Calculated properties

GGA-PBEsol predicts that Rb9BaCu2Sb4 (P1) (middle pair) has a shortest Ba···Ba pair distance d_min of 4.165 angstrom.